amorphous Ga-Zn-O with Ga:Zn = 1:1, O atom (neighbours Ga at 1.84 Å (which has 4 O), Ga at 1.96 Å (5 O), Zn at 2.02 Å (4 O); 1.92 Å from the defect) at an O vacancy (charge +2; the missing O was bonded to 2 Ga and 1 Zn; nearest metals Ga at 1.9 Å, Ga at 2.0 Å, Zn at 2.2 Å, Zn at 3.1 Å and Ga at 3.2 Å) by LAK on r2SCAN geometries (remark: such values missed their lab check; a learned potential made the glass) => NQCC C_Q for ¹⁷O 5.17 MHz, quadrupolar asymmetry parameter η_Q 0.78
sapphire (Al2O3), Ca substituting for Al, total spin moment of 3 μB in the +2 charge state and 2 μB in the +1 charge state by HISS (remark: the spin is unsure) => ΔQ (+2/+1) 1.82 amu^½ Å, maximum atomic displacement between charge states +2 and +1 0.18 angstrom
indium gallium zinc oxide (InGaZnO4) (space group P2/m), Hg substituting for Ga, Ga and Zn ordered in rows, charge -1, atom: O with 1 Ga at 1.83 Å, 2 Zn at 1.92 to 2.12 Å and 1 Hg at 2.27 Å, 2.3 Å from the defect by HSE06 ΔSCF on r2SCAN geometries (remark: such values missed their lab check) => O 1s core-level shift relative to the same site in the perfect crystal -1.00 eV, O 1s binding energy minus its site-averaged value in the defect-free lattice -0.73 eV
dissociation of adsorbed IrCl(CO)2 into adsorbed Ir(CO)2 and an adsorbed Cl atom on Si-terminated IrSi(011) (axes b < a < c) by harmonic transition-state theory on rev-vdW-DF2 (remark: this method missed its lab check on barriers) => base-10 logarithm of the forward reaction rate constant in s⁻¹ at 200 °C 6.3, base-10 logarithm of the forward reaction rate constant in s⁻¹ at 300 °C 7.4, base-10 logarithm of the forward reaction rate constant in s⁻¹ at 400 °C 8.2, log10 of the reverse rate constant in s⁻¹ at 300 °C, per site at unit coverages 0.6
the reaction CH2C* → CH2* + C* on Ni/Si-terminated NiSi(111) by rev-vdW-DF2 (remark: this method missed its lab check; the saddle has no imaginary mode on a rigid slab) => energy barrier for the surface reaction from the adsorbed initial state 2.24 eV
F⁻-assisted aqueous reaction SiF3-NHSiH3 + H2O (Si–N cleavage, silicon nitride cluster model), 3 added explicit waters, c(etchant) = 1 mol/L, associative path instead of the lowest path located by LC-ωPBE-D3(BJ)/SMD//B3LYP-D4 (remark: this method missed its lab check; ωB97M-V's Si-N barriers are far below those from measured etch rates) => ΔG‡(25 °C, largest rise from reactants or any earlier minimum) 28.1 kJ/mol
the gas-phase dissociative electron attachment e⁻ + Rh(allyl)3 → Rh(allyl)2⁻ + allyl by B2GP-PLYP-D3(BJ)//ωB97X-D3(BJ) (remark: not checked against measurements) => 0 K thermochemical limit for the reaction 0.75 eV
CH3CH2CH2 adsorbed on the Si-terminated NbSi2(10-12) surface by r2SCAN+rVV10//rev-vdW-DF2 (remark: the same calculation in rev-vdW-DF2 missed its lab check) => formation energy with CH4(g) and H2(g) as reference states 1.17 eV